In1 Mg1 Pd14 (space group #123), neutral antisite indium on the palladium sublattice (site 4 of 5), 32-atom cell, from the pure elements by DFT (PBEsol) => formation enthalpy -0.68 eV
Mo1 Ta1 V8 (space group #12) by r2SCAN meta-GGA => average distance from V to its 8 nearest neighbors 2.623 angstrom, average distance from Ta to its 8 nearest neighbors 2.675 angstrom
Co2 La2 Mg1 (space group #12), (010) surface plane, 11.4 Å film by r2SCAN meta-GGA => density of states N(E) averaged over approximately E<sub>F</sub> ± 0.2 eV 0.802 states/eV per atom
Ag1 Ga1 Se4 Zn2 (space group #6), bromine-for-selenium substitution (next to 1 Ga and 3 Zn), 1 in 16 by r2SCAN meta-GGA => a 6.734 angstrom, b lattice parameter 4.072 angstrom, c 7.171 angstrom, average bond length at the dopant site (4 nearest neighbors) 2.808 angstrom, atomic volume change ΔΩ/Ω<sub>0</sub> 2.491 %
ZrAg4 (space group I4/m), (110) surface, 18.5 Å film by DFT (PBEsol) => vacuum work function 4.56 eV
Ga3 Ge2 Ir1 Mg3 (space group #189), (10-10) surface plane, 5.9 Å film by r2SCAN meta-GGA => density of states N(E) averaged over approximately E<sub>F</sub> ± 0.2 eV 0.393 states/eV per atom
Mo2Zn, (10-10) film, about 12 Å thick ({211} on the underlying cubic axes), with Nb for the outermost Mo by MGGAC => net magnetization 0.10 μB per atom
B1 Y1 (space group #63), (100) surface plane, 5.3 Å film by HSE06 hybrid DFT (remark: doubtful: it includes the strain energy of another functional's geometry) => E<sub>surf</sub> 1.73 J m-2